First-principles data

Task: estimate the r2SCAN meta-GGA result for Al3Ni2Mn (space group P4/mmm).
Answer: spectral reflectance at 589 nm 48.38 %, n(589 nm) 2.207, extinction coefficient at 589 nm 2.611, n(193 nm) 1.833 and extinction coefficient at 193 nm 2.317

Task: estimate the rSCAN result for Al3TaTi2 (space group Cmmm) ([100] axis strained uniaxially by -3.6%).
Answer: spectral reflectance at 589 nm 50.18 %, n(589 nm) 2.995, extinction coefficient at 589 nm 2.844, n(193 nm) 2.118 and extinction coefficient at 193 nm 2.500